Relaxed structures from a DFT study of Al(CH3)3Cl adsorbed on Al/Cu-terminated η2-CuAl(001) (axes b < c < a)

They can include metastable forms and reference structures, such as a clean host or a free molecule. Learned potentials proposed many of the starting structures, and made any amorphous part.

A slab (Al61C3ClCu55H9), relaxed in rev-vdW-DF2 with the first 80 atoms held:
129
Lattice="11.861 0 0 -5.7262 10.3872 0 0 0 30" pbc="T T F"
Al 3.222 1.439 6
Cu 5.719 1.651 6.026
Al -0.295 3.516 6
Cu 2.202 3.728 6.026
Al 8.048 5.594 6
Cu -1.315 5.806 6.026
Al 4.531 7.671 6
Cu 7.028 7.883 6.026
Al 1.013 9.749 6
Cu 3.511 9.961 6.026
Al 8.217 1.863 6.053
Al 4.699 3.94 6.053
Al 1.182 6.018 6.053
Al -2.335 8.095 6.053
Al 6.008 10.173 6.053
Cu 1.074 1.818 7.314
Cu 9.417 3.895 7.314
Cu 5.9 5.973 7.314
Cu 2.382 8.05 7.314
Cu -1.135 10.128 7.314
Cu 10.333 1.429 7.399
Cu 6.815 3.507 7.399
Cu 3.298 5.584 7.399
Cu -0.219 7.662 7.399
Cu -3.737 9.739 7.399
Al 5.745 1.694 8.638
Al 2.228 3.772 8.638
Al -1.29 5.849 8.638
Al 7.054 7.926 8.638
Al 3.536 10.004 8.638
Al 2.954 0.985 8.86
Al -0.563 3.063 8.86
Al 7.78 5.14 8.86
Al 4.263 7.217 8.86
Al 0.745 9.295 8.86
Al 0.163 0.276 9.083
Al 8.507 2.353 9.083
Al 4.989 4.431 9.083
Al 1.472 6.508 9.083
Al -2.046 8.586 9.083
Cu 7.436 0.541 10.321
Cu 3.919 2.618 10.321
Cu 0.401 4.696 10.321
Cu -3.116 6.773 10.321
Cu 5.227 8.851 10.321
Cu 4.834 0.152 10.406
Cu 1.317 2.229 10.406
Cu -2.201 4.307 10.406
Cu 6.143 6.384 10.406
Cu 2.625 8.462 10.406
Al 9.552 0.107 11.668
Cu 0.189 0.319 11.694
Al 2.686 0.531 11.72
Al 6.035 2.185 11.668
Cu 8.532 2.397 11.694
Al -0.832 2.608 11.72
Al 2.517 4.262 11.668
Cu 5.015 4.474 11.694
Al 7.512 4.686 11.72
Al -1 6.34 11.668
Cu 1.497 6.551 11.694
Al 3.995 6.763 11.72
Al -4.518 8.417 11.668
Cu -2.02 8.629 11.694
Al 0.477 8.841 11.72
Cu 7.404 0.486 12.982
Cu 3.886 2.564 12.982
Cu 0.369 4.641 12.982
Cu -3.148 6.718 12.982
Cu 5.195 8.796 12.982
Cu 4.802 0.097 13.067
Cu 1.284 2.175 13.067
Cu -2.233 4.252 13.067
Cu 6.111 6.33 13.067
Cu 2.593 8.407 13.067
Al 0.214 0.362 14.305
Al 8.557 2.44 14.305
Al 5.04 4.517 14.305
Al 1.523 6.595 14.305
Al -1.995 8.672 14.305
Al 5.786 1.764 14.519
Al 2.267 3.84 14.521
Al -1.242 5.909 14.516
Al 3.574 10.085 14.511
Al 7.079 7.975 14.578
Al -0.534 3.105 14.719
Al 7.816 5.164 14.732
Al 4.263 7.267 14.74
Al 0.769 9.342 14.714
Al 2.978 1.022 14.788
Cu 10.264 1.293 16.042
Cu -0.297 7.527 16.014
Cu 6.712 3.371 16.071
Cu 3.229 5.424 16.073
Cu -2.884 7.205 16.117
Cu 5.493 9.268 16.128
Cu 7.692 0.994 16.175
Cu 4.151 3.011 16.183
Cu 0.669 5.134 16.179
Cu -3.832 9.585 16.176
Al 8.918 3.078 17.1
Al 5.437 5.186 17.125
Al 1.895 7.202 17.108
Cu -0.503 3.239 17.197
Al 1.943 3.273 17.25
Cu 7.864 5.322 17.224
Cu 4.378 7.373 17.234
Cu 0.864 9.431 17.183
Al 3.312 9.595 17.245
Cu 3 1.048 17.338
Al 5.458 1.217 17.255
Al -1.526 5.495 17.296
Al -1.603 9.129 17.38
Al 0.417 0.913 17.458
Al 6.896 7.67 17.543
Al -3.819 9.939 19.236
H 10.668 0.269 19.25
C -0.162 0.59 19.473
Cl -1.677 8.316 19.495
H 7.453 7.064 19.699
C 7.059 8.096 19.719
H -0.184 1.648 19.78
H 5.968 8.073 19.861
H 0.098 0.041 20.394
H 3.753 0.649 20.684
H -4.386 8.445 20.688
C 2.662 0.553 20.771
H 2.23 1.564 20.836
H 2.451 0.031 21.722

A slab (Al61C3ClCu55H9), relaxed in rev-vdW-DF2 with the first 80 atoms held:
129
Lattice="11.861 0 0 -5.7262 10.3872 0 0 0 30" pbc="T T F"
Al 3.222 1.439 6
Cu 5.719 1.651 6.026
Al -0.295 3.516 6
Cu 2.202 3.728 6.026
Al 8.048 5.594 6
Cu -1.315 5.806 6.026
Al 4.531 7.671 6
Cu 7.028 7.883 6.026
Al 1.013 9.749 6
Cu 3.511 9.961 6.026
Al 8.217 1.863 6.053
Al 4.699 3.94 6.053
Al 1.182 6.018 6.053
Al -2.335 8.095 6.053
Al 6.008 10.173 6.053
Cu 1.074 1.818 7.314
Cu 9.417 3.895 7.314
Cu 5.9 5.973 7.314
Cu 2.382 8.05 7.314
Cu -1.135 10.128 7.314
Cu 10.333 1.429 7.399
Cu 6.815 3.507 7.399
Cu 3.298 5.584 7.399
Cu -0.219 7.662 7.399
Cu -3.737 9.739 7.399
Al 5.745 1.694 8.638
Al 2.228 3.772 8.638
Al -1.29 5.849 8.638
Al 7.054 7.926 8.638
Al 3.536 10.004 8.638
Al 2.954 0.985 8.86
Al -0.563 3.063 8.86
Al 7.78 5.14 8.86
Al 4.263 7.217 8.86
Al 0.745 9.295 8.86
Al 0.163 0.276 9.083
Al 8.507 2.353 9.083
Al 4.989 4.431 9.083
Al 1.472 6.508 9.083
Al -2.046 8.586 9.083
Cu 7.436 0.541 10.321
Cu 3.919 2.618 10.321
Cu 0.401 4.696 10.321
Cu -3.116 6.773 10.321
Cu 5.227 8.851 10.321
Cu 4.834 0.152 10.406
Cu 1.317 2.229 10.406
Cu -2.201 4.307 10.406
Cu 6.143 6.384 10.406
Cu 2.625 8.462 10.406
Al 9.552 0.107 11.668
Cu 0.189 0.319 11.694
Al 2.686 0.531 11.72
Al 6.035 2.185 11.668
Cu 8.532 2.397 11.694
Al -0.832 2.608 11.72
Al 2.517 4.262 11.668
Cu 5.015 4.474 11.694
Al 7.512 4.686 11.72
Al -1 6.34 11.668
Cu 1.497 6.551 11.694
Al 3.995 6.763 11.72
Al -4.518 8.417 11.668
Cu -2.02 8.629 11.694
Al 0.477 8.841 11.72
Cu 7.404 0.486 12.982
Cu 3.886 2.564 12.982
Cu 0.369 4.641 12.982
Cu -3.148 6.718 12.982
Cu 5.195 8.796 12.982
Cu 4.802 0.097 13.067
Cu 1.284 2.175 13.067
Cu -2.233 4.252 13.067
Cu 6.111 6.33 13.067
Cu 2.593 8.407 13.067
Al 0.214 0.362 14.305
Al 8.557 2.44 14.305
Al 5.04 4.517 14.305
Al 1.523 6.595 14.305
Al -1.995 8.672 14.305
Al 5.784 1.758 14.528
Al 2.267 3.839 14.528
Al -1.254 5.915 14.53
Al 3.587 10.072 14.534
Al 7.075 7.973 14.591
Al -0.536 3.104 14.73
Al 7.826 5.16 14.726
Al 4.259 7.274 14.733
Al 2.983 1.034 14.753
Al 0.777 9.348 14.754
Cu 10.284 1.285 16.071
Cu 6.73 3.365 16.062
Cu 3.219 5.441 16.067
Cu -0.299 7.529 16.057
Cu -3.847 9.632 16.09
Cu 7.706 0.975 16.173
Cu 4.177 3.063 16.182
Cu 0.661 5.145 16.168
Cu -2.882 7.226 16.17
Cu 5.514 9.28 16.195
Al 8.934 3.061 17.105
Al 5.436 5.182 17.122
Al 1.901 7.231 17.11
Al -1.616 9.32 17.076
Cu -0.482 3.24 17.211
Cu 7.882 5.285 17.208
Cu 4.358 7.375 17.219
Cu 3.032 1.141 17.261
Al 5.518 1.314 17.303
Al 1.968 3.348 17.27
Al -1.527 5.487 17.303
Cu 0.847 9.455 17.259
Al 3.335 9.621 17.315
Al 0.52 0.941 17.397
Al 6.87 7.567 17.557
H -4.004 9.019 19.153
C 7.236 8.178 19.501
Cl -0.085 0.811 19.767
H 6.193 8.367 19.785
H 7.759 7.395 20.057
H 3.374 0.458 20.198
Al -4.534 9.778 21.067
C 3.022 0.074 21.171
H -1.995 9.679 21.491
H 3.103 0.9 21.896
H 5.219 8.89 22.268
C 6.223 9.217 22.58
H 6.69 8.38 23.123
H 6.09 10.037 23.304

A slab (Al61C3ClCu55H9), relaxed in rev-vdW-DF2 with the first 80 atoms held:
129
Lattice="11.861 0 0 -5.7262 10.3872 0 0 0 30" pbc="T T F"
Al 3.222 1.439 6
Cu 5.719 1.651 6.026
Al -0.295 3.516 6
Cu 2.202 3.728 6.026
Al 8.048 5.594 6
Cu -1.315 5.806 6.026
Al 4.531 7.671 6
Cu 7.028 7.883 6.026
Al 1.013 9.749 6
Cu 3.511 9.961 6.026
Al 8.217 1.863 6.053
Al 4.699 3.94 6.053
Al 1.182 6.018 6.053
Al -2.335 8.095 6.053
Al 6.008 10.173 6.053
Cu 1.074 1.818 7.314
Cu 9.417 3.895 7.314
Cu 5.9 5.973 7.314
Cu 2.382 8.05 7.314
Cu -1.135 10.128 7.314
Cu 10.333 1.429 7.399
Cu 6.815 3.507 7.399
Cu 3.298 5.584 7.399
Cu -0.219 7.662 7.399
Cu -3.737 9.739 7.399
Al 5.745 1.694 8.638
Al 2.228 3.772 8.638
Al -1.29 5.849 8.638
Al 7.054 7.926 8.638
Al 3.536 10.004 8.638
Al 2.954 0.985 8.86
Al -0.563 3.063 8.86
Al 7.78 5.14 8.86
Al 4.263 7.217 8.86
Al 0.745 9.295 8.86
Al 0.163 0.276 9.083
Al 8.507 2.353 9.083
Al 4.989 4.431 9.083
Al 1.472 6.508 9.083
Al -2.046 8.586 9.083
Cu 7.436 0.541 10.321
Cu 3.919 2.618 10.321
Cu 0.401 4.696 10.321
Cu -3.116 6.773 10.321
Cu 5.227 8.851 10.321
Cu 4.834 0.152 10.406
Cu 1.317 2.229 10.406
Cu -2.201 4.307 10.406
Cu 6.143 6.384 10.406
Cu 2.625 8.462 10.406
Al 9.552 0.107 11.668
Cu 0.189 0.319 11.694
Al 2.686 0.531 11.72
Al 6.035 2.185 11.668
Cu 8.532 2.397 11.694
Al -0.832 2.608 11.72
Al 2.517 4.262 11.668
Cu 5.015 4.474 11.694
Al 7.512 4.686 11.72
Al -1 6.34 11.668
Cu 1.497 6.551 11.694
Al 3.995 6.763 11.72
Al -4.518 8.417 11.668
Cu -2.02 8.629 11.694
Al 0.477 8.841 11.72
Cu 7.404 0.486 12.982
Cu 3.886 2.564 12.982
Cu 0.369 4.641 12.982
Cu -3.148 6.718 12.982
Cu 5.195 8.796 12.982
Cu 4.802 0.097 13.067
Cu 1.284 2.175 13.067
Cu -2.233 4.252 13.067
Cu 6.111 6.33 13.067
Cu 2.593 8.407 13.067
Al 0.214 0.362 14.305
Al 8.557 2.44 14.305
Al 5.04 4.517 14.305
Al 1.523 6.595 14.305
Al -1.995 8.672 14.305
Al 5.786 1.757 14.53
Al 2.268 3.838 14.527
Al -1.253 5.914 14.528
Al 7.089 8.004 14.534
Al 3.567 10.045 14.59
Al 2.977 1.029 14.73
Al 4.314 7.241 14.733
Al 0.74 9.345 14.725
Al -0.535 3.111 14.753
Al 7.812 5.194 14.754
Cu 10.293 1.28 16.09
Cu 6.738 3.373 16.057
Cu 3.211 5.445 16.067
Cu -0.302 7.517 16.062
Cu -3.84 9.626 16.071
Cu 7.72 0.965 16.17
Cu 4.187 3.062 16.167
Cu 0.665 5.136 16.182
Cu -2.866 7.219 16.173
Cu 5.465 9.308 16.195
Al 8.942 3.083 17.076
Al 5.415 5.155 17.11
Al 1.914 7.262 17.121
Al -1.633 9.301 17.105
Cu 3.07 1.141 17.211
Cu 4.355 7.376 17.218
Cu 0.823 9.453 17.208
Al 5.542 1.311 17.303
Cu -0.464 3.205 17.261
Al 1.982 3.34 17.27
Cu 7.872 5.306 17.259
Al -1.513 5.466 17.303
Al 6.816 7.565 17.314
Al 0.573 0.909 17.398
Al 3.31 9.668 17.555
H 9.831 0.841 19.158
C 3.666 10.278 19.5
Cl 0.751 0.311 19.767
H 4.331 9.454 19.786
H 2.727 10.359 20.057
H -1.23 3.165 20.216
Al 10.752 0.733 21.07
C -1.393 2.665 21.186
H 9.444 2.911 21.515
H -0.701 3.127 21.91
H 5.293 8.839 22.251
C 5.079 9.87 22.573
H 4.12 9.855 23.116
H 5.856 10.155 23.299

A slab (Al61C3ClCu55H9), relaxed in rev-vdW-DF2 with the first 80 atoms held:
129
Lattice="11.861 0 0 -5.7262 10.3872 0 0 0 30" pbc="T T F"
Al 3.222 1.439 6
Cu 5.719 1.651 6.026
Al -0.295 3.516 6
Cu 2.202 3.728 6.026
Al 8.048 5.594 6
Cu -1.315 5.806 6.026
Al 4.531 7.671 6
Cu 7.028 7.883 6.026
Al 1.013 9.749 6
Cu 3.511 9.961 6.026
Al 8.217 1.863 6.053
Al 4.699 3.94 6.053
Al 1.182 6.018 6.053
Al -2.335 8.095 6.053
Al 6.008 10.173 6.053
Cu 1.074 1.818 7.314
Cu 9.417 3.895 7.314
Cu 5.9 5.973 7.314
Cu 2.382 8.05 7.314
Cu -1.135 10.128 7.314
Cu 10.333 1.429 7.399
Cu 6.815 3.507 7.399
Cu 3.298 5.584 7.399
Cu -0.219 7.662 7.399
Cu -3.737 9.739 7.399
Al 5.745 1.694 8.638
Al 2.228 3.772 8.638
Al -1.29 5.849 8.638
Al 7.054 7.926 8.638
Al 3.536 10.004 8.638
Al 2.954 0.985 8.86
Al -0.563 3.063 8.86
Al 7.78 5.14 8.86
Al 4.263 7.217 8.86
Al 0.745 9.295 8.86
Al 0.163 0.276 9.083
Al 8.507 2.353 9.083
Al 4.989 4.431 9.083
Al 1.472 6.508 9.083
Al -2.046 8.586 9.083
Cu 7.436 0.541 10.321
Cu 3.919 2.618 10.321
Cu 0.401 4.696 10.321
Cu -3.116 6.773 10.321
Cu 5.227 8.851 10.321
Cu 4.834 0.152 10.406
Cu 1.317 2.229 10.406
Cu -2.201 4.307 10.406
Cu 6.143 6.384 10.406
Cu 2.625 8.462 10.406
Al 9.552 0.107 11.668
Cu 0.189 0.319 11.694
Al 2.686 0.531 11.72
Al 6.035 2.185 11.668
Cu 8.532 2.397 11.694
Al -0.832 2.608 11.72
Al 2.517 4.262 11.668
Cu 5.015 4.474 11.694
Al 7.512 4.686 11.72
Al -1 6.34 11.668
Cu 1.497 6.551 11.694
Al 3.995 6.763 11.72
Al -4.518 8.417 11.668
Cu -2.02 8.629 11.694
Al 0.477 8.841 11.72
Cu 7.404 0.486 12.982
Cu 3.886 2.564 12.982
Cu 0.369 4.641 12.982
Cu -3.148 6.718 12.982
Cu 5.195 8.796 12.982
Cu 4.802 0.097 13.067
Cu 1.284 2.175 13.067
Cu -2.233 4.252 13.067
Cu 6.111 6.33 13.067
Cu 2.593 8.407 13.067
Al 0.214 0.362 14.305
Al 8.557 2.44 14.305
Al 5.04 4.517 14.305
Al 1.523 6.595 14.305
Al -1.995 8.672 14.305
Al 5.786 1.755 14.527
Al 2.271 3.856 14.521
Al 7.093 7.991 14.527
Al 3.574 10.07 14.531
Al -1.251 5.909 14.556
Al 7.785 5.186 14.722
Al 4.287 7.259 14.738
Al 0.767 9.332 14.743
Al 2.981 1.037 14.752
Al -0.514 3.101 14.753
Cu 10.249 1.294 16.073
Cu 6.73 3.364 16.06
Cu 3.18 5.473 16.081
Cu -0.257 7.497 16.108
Cu -3.811 9.596 16.063
Cu 7.704 0.985 16.176
Cu 4.172 3.051 16.161
Cu 0.633 5.139 16.177
Cu -2.841 7.193 16.162
Cu 5.489 9.292 16.165
Al 0.584 0.991 17.119
Al 8.943 3.102 17.119
Al 5.391 5.143 17.104
Al -1.614 9.277 17.116
Cu 7.852 5.296 17.203
Cu 4.369 7.368 17.221
Cu 0.84 9.447 17.226
Cu 3.05 1.128 17.256
Al 5.518 1.3 17.295
Cu -0.475 3.231 17.262
Al 1.992 3.375 17.268
Al 6.838 7.541 17.295
Al 3.276 9.554 17.263
Al -1.517 5.514 17.482
Al 1.865 7.12 17.503
H 1.096 5.619 19.166
C 1.535 6.574 19.491
H 0.884 7.424 19.729
Cl -1.668 6.148 19.813
H 2.49 6.52 20.021
H 0.34 3.331 20.376
Al 0.232 5.803 21.108
C 0.504 3.877 21.32
H 1.525 3.642 21.662
H -0.191 3.457 22.065
H -0.045 8.133 22.194
C 0.17 7.116 22.557
H 1.128 7.156 23.1
H -0.607 6.86 23.294

A slab (Al61C3ClCu55H9), relaxed in rev-vdW-DF2 with the first 80 atoms held:
129
Lattice="11.861 0 0 -5.7262 10.3872 0 0 0 30" pbc="T T F"
Al 3.222 1.439 6
Cu 5.719 1.651 6.026
Al -0.295 3.516 6
Cu 2.202 3.728 6.026
Al 8.048 5.594 6
Cu -1.315 5.806 6.026
Al 4.531 7.671 6
Cu 7.028 7.883 6.026
Al 1.013 9.749 6
Cu 3.511 9.961 6.026
Al 8.217 1.863 6.053
Al 4.699 3.94 6.053
Al 1.182 6.018 6.053
Al -2.335 8.095 6.053
Al 6.008 10.173 6.053
Cu 1.074 1.818 7.314
Cu 9.417 3.895 7.314
Cu 5.9 5.973 7.314
Cu 2.382 8.05 7.314
Cu -1.135 10.128 7.314
Cu 10.333 1.429 7.399
Cu 6.815 3.507 7.399
Cu 3.298 5.584 7.399
Cu -0.219 7.662 7.399
Cu -3.737 9.739 7.399
Al 5.745 1.694 8.638
Al 2.228 3.772 8.638
Al -1.29 5.849 8.638
Al 7.054 7.926 8.638
Al 3.536 10.004 8.638
Al 2.954 0.985 8.86
Al -0.563 3.063 8.86
Al 7.78 5.14 8.86
Al 4.263 7.217 8.86
Al 0.745 9.295 8.86
Al 0.163 0.276 9.083
Al 8.507 2.353 9.083
Al 4.989 4.431 9.083
Al 1.472 6.508 9.083
Al -2.046 8.586 9.083
Cu 7.436 0.541 10.321
Cu 3.919 2.618 10.321
Cu 0.401 4.696 10.321
Cu -3.116 6.773 10.321
Cu 5.227 8.851 10.321
Cu 4.834 0.152 10.406
Cu 1.317 2.229 10.406
Cu -2.201 4.307 10.406
Cu 6.143 6.384 10.406
Cu 2.625 8.462 10.406
Al 9.552 0.107 11.668
Cu 0.189 0.319 11.694
Al 2.686 0.531 11.72
Al 6.035 2.185 11.668
Cu 8.532 2.397 11.694
Al -0.832 2.608 11.72
Al 2.517 4.262 11.668
Cu 5.015 4.474 11.694
Al 7.512 4.686 11.72
Al -1 6.34 11.668
Cu 1.497 6.551 11.694
Al 3.995 6.763 11.72
Al -4.518 8.417 11.668
Cu -2.02 8.629 11.694
Al 0.477 8.841 11.72
Cu 7.404 0.486 12.982
Cu 3.886 2.564 12.982
Cu 0.369 4.641 12.982
Cu -3.148 6.718 12.982
Cu 5.195 8.796 12.982
Cu 4.802 0.097 13.067
Cu 1.284 2.175 13.067
Cu -2.233 4.252 13.067
Cu 6.111 6.33 13.067
Cu 2.593 8.407 13.067
Al 0.214 0.362 14.305
Al 8.557 2.44 14.305
Al 5.04 4.517 14.305
Al 1.523 6.595 14.305
Al -1.995 8.672 14.305
Al 5.781 1.772 14.538
Al 7.106 7.994 14.536
Al 3.574 10.07 14.538
Al 2.246 3.804 14.595
Al -1.261 5.895 14.567
Al 3.012 1.014 14.745
Al -0.561 3.089 14.687
Al 7.791 5.203 14.749
Al 4.302 7.274 14.757
Al 0.777 9.351 14.754
Cu 10.255 1.296 16.061
Cu 6.746 3.382 16.073
Cu 3.23 5.457 16.055
Cu -0.3 7.536 16.063
Cu -3.812 9.612 16.073
Cu 7.701 1.006 16.186
Cu 4.164 3.092 16.214
Cu 0.673 5.145 16.164
Cu -2.817 7.211 16.213
Cu 5.507 9.309 16.192
Al 1.927 7.289 17.027
Al 0.622 1.064 17.103
Al 8.969 3.119 17.112
Cu -0.463 3.246 17.146
Al 5.434 5.171 17.112
Al -1.614 9.325 17.12
Cu 3.05 1.17 17.245
Al 5.513 1.341 17.319
Cu 7.91 5.313 17.252
Cu 4.376 7.393 17.266
Al 6.855 7.553 17.315
Cu 0.843 9.484 17.258
Al 3.327 9.651 17.321
Al -1.425 5.527 17.507
Al 2.049 3.482 17.577
H 1.826 5.281 19.126
C 1.923 4.251 19.502
H 1.002 3.717 19.776
Cl -1.049 6.115 19.84
H 2.79 4.069 20.147
H 2.037 7.742 20.269
Al 0.869 5.563 21.035
C 1.923 7.2 21.222
H 2.936 6.988 21.601
H 1.446 7.894 21.933
H -0.313 3.538 22.114
C 0.303 4.375 22.48
H 1.169 3.944 23.009
H -0.297 4.919 23.227
